DFT results

LiCuZr2S4 [C2/m] was studied in r2SCAN, where its enthalpy of formation equals -1.5 eV per atom.
Within HSE06, SnInIBr2 [Cm] is found to have a computed energy gap of 1.3 eV.
Within PBE, Cr3MnN4 [P-6m2] is found to have a density of 6.89 g/cm³, an energy above the convex hull of competing phases of 60 meV/atom, an E_coh per atom of 5.07 eV per atom and a DOS at the Fermi level of 0.70 per eV per atom.
Within r2SCAN, CsAgSiAs2 [Cccm] is found to have a net spin moment of 0.0 μ_B/atom.
NaAlS2 [R-3m] was studied in r²SCAN+rVV10, where its enthalpy of formation equals -1.4 eV per atom.
Within r2SCAN, Yb2AsI [R-3m] is found to have a density of 7.83 g/cm³, an energy above the convex hull of competing phases of -9 meV/atom, an E_coh per atom of 3.62 eV per atom and a DOS at the Fermi level of 0.53 per eV per atom.
Re5VB2 [Amm2] was studied in r2SCAN, where its net spin moment equals 0.0 μ_B/atom.
InPd4 [I4/m] was studied in r2SCAN, where its enthalpy of formation equals -0.4 eV per atom.
Cr2Lu2O7 [I41/a] (double counting: following, kelvin: 600) was studied in PBEsol+DMFT at 600 K, where its smaller of the magnetic-ion shares of the valence and conduction band edge states in DMFT, taken as 0 when no gap exists or a wide band sets it equals 0.0 %.
Within r²SCAN+rVV10, Nb2O5 [C2/m] is found to have an enthalpy of formation of -2.9 eV per atom. As measured, Nb2O5 (high-temperature form, P2/m) has a formation enthalpy of -454 kcal/mol (298 K).
Ti2OF5 [Imm2] was studied in r²SCAN+U, where its enthalpy of formation equals -3.6 eV per atom.
Ni9Fe3Li2SiP6 [P-6] was studied in r2SCAN, where its density equals 6.25 g/cm³, its energy above the convex hull of competing phases equals -18 meV/atom, its E_coh per atom equals 4.59 eV per atom and its DOS at the Fermi level equals 0.47 per eV per atom.
MnMgK2F6 [P4/mmm] was studied in r²SCAN+U, where its density equals 3.28 g/cm³ and its energy above the convex hull of competing phases equals 10 meV/atom.
Within HSE06, PbRbSb [Imm2] is found to have a computed minimum direct band gap of 0.67 eV.
ZnBe4Mn [F-43m] was studied in PBE, where its density equals 4.56 g/cm³, its energy above the convex hull of competing phases equals 78 meV/atom, its E_coh per atom equals 3.37 eV per atom and its DOS at the Fermi level equals 0.33 per eV per atom.
Within PBE, Ca2ReN3 [C2/c] (no spin) is found to have an atomic volume of 21 Å3/atom.
Hg2CsI5 [R3] was studied in r²SCAN+rVV10, where its atomic volume equals 43 Å3/atom.
Within HSE06, ScRbS2 [R-3m] is found to have an enthalpy of formation of -1.9 eV per atom.
Within HSE06, PdCuCs2Br5 [P4/mmm] is found to have a computed energy gap of 0.7 eV.
LiAgZn2F6 [Immm] was studied in HSE06, where its computed minimum direct band gap equals 3.78 eV.
Within LDA, Lu7Na2K3O13 [Pmn21] (compare: mixture) is found to have a LDA equilibrium volume of 13.51 Å3/atom and an energy of formation ΔE_f (DFT-LDA) of -3.220 eV per atom.
HgAg2O2 [C2/c] (spin-restricted) was studied in r²SCAN+rVV10, where its density equals 9.21 g/cm³ and its E_coh per atom equals 2.74 eV per atom.
Within PBE, YbF2 [Fm-3m] is found to have a density of 7.79 g/cm³, an energy above the convex hull of competing phases of -462 meV/atom, an E_coh per atom of 5.00 eV per atom and a DOS at the Fermi level of 0.65 per eV per atom. Measurements on YbF2 (Fm-3m) find a density of 7.985 g/cm³ (cubic).
Zr3N4 [P63] was studied in PBE, where its density equals 5.13 g/cm³, its energy above the convex hull of competing phases equals 106 meV/atom and its E_coh per atom equals 7.10 eV per atom. Experimentally, Zr3N4 (phase not stated) has a density of 5.9 g/cm³.